{"formula": "clean (111) surface of rhodium", "case": "surface Rh atom (bonded to H and 9 Rh, and to As of the adsorbate; 0.1 Å above the adsorbate-free surface's top heavy atom; one of 3 alike) beside reacted AsH3 (split into As (on Rh) and 3 × H (on Rh)), surface concentration Γ = 1.01 nm⁻²", "xc": "r2SCAN on r2SCAN+rVV10 geometries", "remark": "other products may be lower", "Bader charge of Rh (ground state) [e]": -0.07, "Bader charge of Rh (with the core hole, counting its charge) [e]": -0.18}